First-principles data

According to HSE06 on r²SCAN+rVV10 geometries, a Pca2_1 ZrO2 (110) slab in vacuum (8 cation layers) (biaxially strained by +3%, bare surfaces, polar axis [001]) (remark: this method missed its lab check; the k-mesh can miss a band edge) has a mean bulk-based ionization potential (IP) of the top and bottom surfaces of 6.79 eV.
At the HSE06 on r²SCAN+rVV10 geometries level, an isolated AlN(110) slab of 10 cation planes built from the B1 (Fm-3m) phase (adsorbate-free) (remark: not checked against measurements; the k-mesh can miss a band edge) shows an average ionization potential of the two surfaces of 5.20 eV, an EA (average of both surfaces) of 2.79 eV and a computed bandgap (counting any surface states) of 2.40 eV.
At the r²SCAN+rVV10 level, a freestanding (100)-oriented nonpolar Pbcn Hf0.5Zr0.5O2 thin film with a thickness of 4 cation layers (Miller indices referred to a 4.9 × 5.7 × 5.2 Å cell, alternating Hf and Zr planes, clean surface) (remark: not checked against measurements; the k-mesh can miss a band edge) shows an average ionization potential of the two surfaces of 7.57 eV, an EA (average of both surfaces) of 3.08 eV and a computed bandgap (counting any surface states) of 4.50 eV.
At the r²SCAN+rVV10 level, a free-standing (111) slab of monoclinic (P21/c) HfO2 with 5 cation layers (49 Å² surface cell with 4 O chemisorbed on each side of the slab in a peroxide configuration) (remark: the same calculation in HSE06 missed its lab check; the k-mesh can miss a band edge) shows a mean bulk-based ionization potential (IP) of the top and bottom surfaces of 8.46 eV.
According to one-shot HSE06 on r²SCAN+rVV10 orbitals and geometries, a free-standing (-111) slab of monoclinic (P21/c) HfO2 with 6 cation layers (clean film with 2 Sm on the Hf sublattice and 1 O vacancy per cell (A = 44 Å²), Sm in the cation layer nearest the vacuum) (remark: not checked against measurements; the k-mesh can miss a band edge; 4f levels left out) has an ionisation energy at the face closer to the dopants of 6.30 eV, an ionisation energy of the far face of 7.60 eV, an EEA at the dopant-side face of 1.41 eV, a depth of the conduction band minimum below the vacuum level of the far face of 2.70 eV and a computed bandgap (counting any surface states) of 4.89 eV.
At the r²SCAN+rVV10 level, a freestanding (110)-oriented rutile SnO2 (P42/mnm) film 4 cation layers thick (2×1 lateral supercell (A = 43 Å²), top and bottom surfaces each carrying 2 HCl) (remark: not checked against measurements; sensitive to the arrangement of H; the k-mesh can miss a band edge) shows an average ionization potential of the two surfaces of 7.17 eV, an EA (average of both surfaces) of 6.02 eV and a computed bandgap (counting any surface states) of 1.16 eV.
According to r²SCAN+rVV10, a free-standing (10-10)-cut membrane of corundum-structured Al2O3 (R-3c) comprising 4 cationic layers (indices defined for lattice constants 4.8, 4.8, 13.0 Å, nothing adsorbed) (remark: not checked against measurements; the film left that phase as it relaxed, and what it became depends on the search; the k-mesh can miss a band edge) has an average ionization potential of the two surfaces of 7.20 eV, an EA (average of both surfaces) of 2.98 eV and a computed bandgap (counting any surface states) of 4.23 eV.
According to r²SCAN+rVV10, a freestanding GaN thin film with (10-10) orientation and 6 cation layers derived from the wurtzite structure (P63mc) (2×1 lateral supercell (A = 33 Å²), top and bottom surfaces each carrying 1 H2O) (remark: the same calculation in HSE06 missed its lab check; sensitive to the arrangement of H; the k-mesh can miss a band edge) has a mean bulk-based ionization potential (IP) of the top and bottom surfaces of 4.52 eV.
According to r²SCAN+rVV10, a slab model of the tetragonal HfO2 (101) surface (P42/nmc, free-standing, 6 cation layers) (indexed on a 3.6 × 3.6 × 5.2 Å cell, 1×2 cell, bare, doped with 2 La for Hf and 1 O vacancy per 89 Å² cell, dopants in the middle layers) (remark: not checked against measurements; the doped film is only metastable; the k-mesh can miss a band edge) has an ionisation energy I measured to the upper of the slab's two vacuum levels of 7.14 eV, an ionization energy of the surface with the lower vacuum level of 7.04 eV, an electron affinity (EA) at the higher-vacuum-level face of 2.63 eV, an electron affinity (EA) on the lower-vacuum-level side of 2.53 eV and a computed bandgap (counting any surface states) of 4.51 eV.
According to one-shot HSE06 on r²SCAN+rVV10 orbitals and geometries, a freestanding 6-cation-layer (100) slab cleaved from bulk C2/m β-Ga2O3 (indexed on a 12.2 × 3.0 × 5.8 Å cell, 2×1 cell, with 1 × (3 O replaced by 2 N) on each face per 35 Å² cell) (remark: not checked against measurements; the k-mesh can miss a band edge) has an average ionization potential of the two surfaces of 7.25 eV, an EA (average of both surfaces) of 4.61 eV and a computed bandgap (counting any surface states) of 2.64 eV.
At the one-shot HSE06 on r²SCAN+rVV10 orbitals and geometries level, a free-standing (101) film of 4 cation layers cut from anatase (I41/amd) TiO2 (2×1 cell, with 2 HF taken up on each face per 39 Å² cell) (remark: this method missed its lab check; sensitive to the arrangement of H; the k-mesh can miss a band edge) shows a mean bulk-based ionization potential (IP) of the top and bottom surfaces of 8.55 eV.